C49 ZrSi₂; r2SCAN+SOC (remark: not checked against measurements); electron-phonon coupling constant λ: 0.226; transport electron-phonon coupling constant λ_tr (along a): 0.225; transport electron-phonon coupling constant λ_tr (along b): 0.227; transport electron-phonon coupling constant λ_tr (along c): 0.221; logarithmic average phonon energy ω_log: 27.7 meV
a-InGaZnO₄ cooled at a rate of 270 × 10¹² K/s, O atom (bonded to 2 In and 2 Zn; 3.25 Å from the defect) at interstitial H (charge -1; as H on metal; nearest metals Ga at 1.6 Å, Ga at 2.0 Å, In at 2.6 Å, Zn at 3.5 Å and Zn at 3.5 Å); r2SCAN meta-GGA (remark: not checked against measurements; a learned potential made the glass; usually not the lowest form at this charge; without the cell's charged background, about 0.2 eV higher per unit of positive charge; with the core hole its sign may differ); initial-state O 1s binding-energy shift (relative to its element's mean in the defect-free film): -0.06 eV; initial-state O 1s binding-energy shift (relative to the same atom without the defect): -0.04 eV
freestanding HfO₂ membrane with (011) faces and 8 cation layers, derived from the polar oIII polymorph (Pca2_1), polar axis along c, 3 HF adsorbed on each surface per 37 Å² cell; one-shot HSE06 on r2SCAN+rVV10 orbitals and geometries (remark: not checked against measurements; sensitive to the arrangement of H; the k-mesh can miss a band edge); ionisation energy (polarization's positive face): 6.80 eV; ionisation energy (polarization's negative face): 8.55 eV; electron affinity (polarization's positive face): 2.05 eV; electron affinity (polarization's negative face): 3.81 eV; calculated band gap (counting any surface states): 4.75 eV
the gas-phase dissociative electron attachment e⁻ + HfF4(AsH3) → HfF3(AsH3)⁻ (as loosely held pieces) + F; ωB97M-V//ωB97X-D3(BJ) (remark: not checked against measurements); thermochemical threshold energy at 0 K: 5.86 eV
IrBr₃ (space group C2/m, #12); rev-vdW-DF2 (remark: not checked against measurements; has imaginary modes); energy of formation (from solid Ir and Br₂ gas): -0.50 eV/atom
transfer of one bromine atom from adsorbed Mo(NH₃)Br₄ to the Mo/N-terminated β-Mo₂N(001) surface to leave adsorbed Mo(NH₃)Br₃; RPBE//rev-vdW-DF2 (remark: further bonds break past the saddle); activation barrier from the adsorbed reactant: 0.24 eV
Cu (space group Fm3̄m, #225), pair of substitutional tantalum (replacing copper) and interstitial oxygen atoms, 1.91 Å pair in a 108-site cell, 4 host atoms common to both first shells, O–Cu coordination number 5; r2SCAN meta-GGA; change in the relaxation volume on pairing: 0.6 Å³; largest displacement of a host atom: 0.24 Å; Bader charge of Ta: 1.40 e; shortest Ta-Cu distance: 2.56 Å; displacement of Ta off the lattice site: 0.09 Å; Bader charge of O: -1.17 e
Si, C_Si-Hᵢ complex, spin-polarized, total moment 0 μB at charge state +1 and 1 μB at charge state 0; HISS (remark: other motions may carry the capture; such barriers missed their lab check, and real ones can be far lower); Marcus capture barrier (electron capture at charge +1): 2.12 eV
amorphous Si3N4 with 4.3 NH2 and 4.3 NH per nm², reaction N-H* + Ru(tmm)(CO)3 → N-Ru(CO)3(tmm·H)* (Ru(tmm)(CO)3 = tricarbonyl(trimethylenemethane)ruthenium) at a full inhibitor layer of trichloro(propyl)silane (bound by Si(nPr)Cl3 + H* → SiC3H7Cl2* + HCl; 2.6 per nm²), less one molecule per cell,, 1.16 nm² cell; rev-vdW-DF2//r2SCAN+rVV10 (remark: not checked against measurements; its edge-sharing tetrahedra may be unusually reactive; one patch of a glass that a learned potential made; the slab has a lower form); reaction energy (from the separated reactants to the adsorbed products): 0.95 eV
interstitial H in non-crystalline In₂O₃, sample #2 (180 atoms), Fermi level at the CBM, relative to ½H₂; HSE06 hybrid DFT (remark: a learned potential made the glass; not checked against measurements; includes a lasting rearrangement of the glass); formation energy at the most stable site (charge -1, as a hydroxyl beside two trapped electrons): 0.61 eV
reaction acac* → CH3CCHC(CH3)O* + O* on Al-terminated θ-CuAl2(001), acac: acetylacetonate; r2SCAN+rVV10//rev-vdW-DF2 (remark: the same calculation in rev-vdW-DF2 missed its lab check; the surface itself rearranges); activation barrier from the adsorbed reactant: 0.15 eV
aqueous Zr-O scission with H₂O₂ as the etching species (no O-O cleavage, Zr(OH)₂F-OZr(OH)₃ cluster for ZrO₂), alternative path (not the lowest found) with the incoming ligand adding to the metal first, 3 extra explicit waters, 1 M etchant; LC-ωPBE-D3(BJ)/SMD//B3LYP-D4 (remark: this method missed its lab check; rough, as a constrained structure stands in for a saddle; the metal has fewer neighbors than in many solids, so may react far more easily than its film; the metal may hold too few waters; ωB97M-V's barriers on metals are below measured ones; forms with a further bridge, which can be much lower, were left out); Gibbs energy barrier at 25 °C (largest rise from the reactants or any minimum reached first): 101.3 kJ/mol
a 5-layer stack of MoS2 in AbA CaC BcB CbC BcB stacking, sites lettered from the bottom, anions in capitals; rev-vdW-DF2 (remark: not checked against measurements); calculated band gap: 0.91 eV
adsorbate-free W(110) surface, ordered monolayer of the phosphonic acid C8H19O3P (R-PO(OH)2 → RPO3H* + ½ H2, R = octyl); optB88-vdW on rev-vdW-DF2 geometries (remark: this kind of calculation missed its lab check); packing density with the lowest energy per molecule (out of 3.54, 4.04 and 4.72): 4.72 molecules/nm²
gas-phase SnH₂Cl fragmenting into SnH₂ and atomic chlorine; ωB97M-V//ωB97X-D3(BJ) (remark: not checked against measurements); bond dissociation energy at 0 K: 2.85 eV
an isolated pair of neutral S and As atoms, lowest electronic state found, spin-unrestricted; scalar-relativistic r2SCAN; net number of unpaired spins (0.5 Å apart): 3; net number of unpaired spins (0.6 Å apart): 3; net number of unpaired spins (0.7 Å apart): 1; net number of unpaired spins (0.8 Å apart): 1; net number of unpaired spins (0.9 Å apart): 1; net number of unpaired spins (1 Å apart): 1
RuCp2 adsorbed on bare monoclinic WO3(001), coverage 0.92 per nm², intact; HSE06-D3//r2SCAN+rVV10 (remark: not checked against measurements; the gap nearly closes, so it's sensitive to the cell and method); adsorption energy (negative if bound): -0.81 eV
CH₃C(CH)CH_ads on molybdenum (110); optB88-vdW//rev-vdW-DF2 (remark: the same calculation in rev-vdW-DF2 missed its lab check); formation energy (against CH4(g) and H2(g)): 2.18 eV
clean (010) surface of β-Ga₂O₃, surface Ga atom (bonded to 3 O, and to Cl of the adsorbate; 0.1 Å below the adsorbate-free surface's top heavy atom; one of 2 alike) beside the adsorbed product of the step MoO2Cl2 → MoO2Cl* + Cl*, at a coverage of 0.73/nm²; PBEsol ΔSCF on r2SCAN+rVV10 geometries (remark: its lab check passed, but had no case like this; the surface is metastable, as it has a lower form; the product may have lower forms); core-level Ga 2p3/2 binding-energy shift (relative to the substrate's own line): 0.65 eV
amorphous SiO₂ with 4.1 OH/nm², reaction O-H* + HfCl4 → O-HfCl3* + HCl at a full inhibitor layer of bis(dimethylamino)dimethylsilane (bound by SiMe2(NMe2)2 + H* → SiC4H12N* + C2H7N; 2.1 per nm²), less one molecule per cell,, 1.45 nm² supercell; HSE06-D3(BJ)//r2SCAN+rVV10 (remark: not checked against measurements; an unconfirmed saddle; one patch of a glass that a learned potential made; the reference layer relaxed to a lower form; the slab has a lower form); transition-state energy (relative to the separated reactants): -0.47 eV; activation barrier (from the adsorbed state): 0.72 eV; shift of the transition-state energy by the inhibitor (inhibited less uninhibited surface, each at its best site): 0.26 eV
the reaction CCHCHO* + O* → CCHCO* + OH* on Ir(111); harmonic transition-state theory on optB88-vdW//rev-vdW-DF2 (remark: the same calculation in rev-vdW-DF2 missed its lab check on barriers); log10 of the forward rate constant in s⁻¹ (200 °C, per site at unit coverages): -4.7; log10 of the forward rate constant in s⁻¹ (300 °C, per site at unit coverages): -1.4; log10 of the forward rate constant in s⁻¹ (400 °C, per site at unit coverages): 1.0; log10 of the backward rate constant in s⁻¹ (300 °C, per site at unit coverages): -0.3
3C-SiC (space group F-43m), B on C's site, 3C polytype, charge 0, spin 1/2, about C1 symmetry, nucleus: B with 4 Si at 1.92 to 2.02 Å, part of the defect and with the most spin; HSE06 hybrid DFT; quadrupole coupling eQVzz/h of ¹¹B: 2.27 MHz; field-gradient asymmetry η: 0.04; net spin on the atom (in its Voronoi cell): 0.332 electrons; net s spin on the atom (in its PAW sphere): 0.009 electrons; net p spin on the atom (in its PAW sphere): 0.189 electrons
AlN, Hᵢ center, charge 0, spin 1/2, about C3v symmetry, nucleus: Al with 4 N at 1.89 to 1.90 Å, 2.45 Å from the atom with the most spin, mean of 3 alike; PBEsol on HSE06 geometries (remark: this charge is never the stable one; the isotropic part lacks core polarization); isotropic ²⁷Al hyperfine coupling a: 5.63 MHz; axial ²⁷Al hyperfine coupling b (A∥ = a + 2b): 1.09 MHz
amorphous In-Zn oxide (In:Zn = 1:1), In atom (with a share of the trapped electrons; neighbours O at 2.13, 2.15 and 2.25 Å; nearest metal Zn at 2.82 Å; 5.15 Å from the defect) at an O vacancy holding one H (charge -1; as H on metal; the missing O was bonded to 2 In and 1 Zn; nearest metals In at 1.9 Å, Zn at 2.1 Å, In at 2.2 Å, In at 3.2 Å and Zn at 3.6 Å); r2SCAN ΔSCF (remark: not checked against measurements; a learned potential made the glass; the structure isn't a minimum in HSE06; it may ionize in a larger cell; metals trap two of the electrons, and in HSE06 such forms are almost never as stable as charge +1; without the cell's charged background, about 0.2 eV higher per unit of positive charge); core-level In 3d binding-energy shift (relative to its element's mean in the defect-free film): -0.55 eV
a-Al₂O₃/a-InGaZn₄O₇ interface with a nearby oxygen vacancy, distance from interface 1 into the amorphous Al₂O₃: 0.1 Å; r2SCAN meta-GGA (remark: one site in one model; one charge is only metastable; the same calculation in HSE06 missed its lab check); transition level above valence band of amorphous InGaZn4O7 (+1/0): 1.35 eV
gaseous AlCl(NMe2), name: chloro(dimethylamido)aluminium; ωB97M-V//ωB97X-D3(BJ); change in the cation's energy on relaxing from the neutral's geometry: -1.01 eV; change in the anion's energy on relaxing from the neutral's geometry: -0.46 eV
H-terminated Ge(110), reaction SnH4(g) + H* → SnH3* + H2(g) (exchange with a surface group; the two bonds swap partners) at a surface Ge atom, 1.36 nm² surface cell; rev-vdW-DF2//r2SCAN+rVV10 (remark: not checked against measurements; other bonds change too; the product isn't quite the equation's); reaction energy (from the separated reactants to the separated products): 0.12 eV; reaction energy (from the separated reactants to the adsorbed products, before desorption): 0.08 eV; desorption energy of the gaseous product: 0.04 eV
amorphous In-Ga-Zn oxide (In:Ga:Zn = 10:1:1), O atom (bonded to 3 In; 2.09 Å from the defect) at interstitial H (charge -1; as a hydroxyl; nearest metals Zn at 2.5 Å, In at 2.6 Å, In at 2.6 Å, In at 3.0 Å and In at 3.3 Å); LAK on r2SCAN geometries (remark: such values missed their lab check; a learned potential made the glass; it may ionize in a larger cell; metals trap two of the electrons, and in HSE06 such forms are almost never as stable as charge +1); quadrupole coupling C_Q of ¹⁷O: 3.24 MHz
dissociation of adsorbed CH₃CH₂O into adsorbed CH₃CHO and H on Ru(0001); rev-vdW-DF2; C-H distance in the transition state (breaking bond): 1.56 Å; magnitude of the transition state's imaginary frequency (rigid slab): 796 cm-1; net Bader charge on the adsorbate in the transition state: -0.49 e; zero-point correction to the forward barrier: -0.18 eV
gaseous PdH(acac), name: (acetylacetonato)hydridopalladium; ωB97M-V//ωB97X-D3(BJ); Pd 4d share of the extra electron's orbital in the relaxed anion: 43 %; H 1s share of the extra electron's orbital in the relaxed anion: 21 %; Pd 5s share of the extra electron's orbital in the relaxed anion: 16 %; O 2p share of the extra electron's orbital in the relaxed anion: 8 %; share of the extra electron's orbital in the relaxed anion that lies outside the free atoms' occupied shells: 9 %; root-mean-square radius of the extra electron's orbital in the relaxed anion: 1.8 Å
ZrO₂:Al,Ga (P21/c monoclinic), Al on 3.12% and Ga on 3.12% of cation sites, compensating vacancies on 1.56% of O sites, σ = 0, single SQS configuration, Zr₃₀AlGaO₆₃; DFT (PBEsol) (remark: not checked against measurements); energy relative to the polar Pca21 phase: -49.2 meV per formula unit
glassy Si₄O₅N₂, one H2 molecule, bottleneck geometry for a single cell: centre to nearest atom of the empty glass 2.22 Å, ring composition 7 Si, 3 N and 4 O, shortest guest–glass separation H···O 2.25 Å; transition-state theory on r2SCAN+rVV10 (remark: not checked against measurements; a learned potential made the glass; uncertain by an order of magnitude or more; a real film may be far more permeable); log10 of the permeability in mol/(m s Pa) (that cell's, dilute gas, 25 °C): -18.8; log10 of the permeability in mol/(m s Pa) (that cell's, dilute gas, 200 °C): -16.7; log10 of the permeability in mol/(m s Pa) (that cell's, dilute gas, 400 °C): -15.6; log10 of the permeability in mol/(m s Pa) (that cell's, dilute gas, 900 °C): -14.4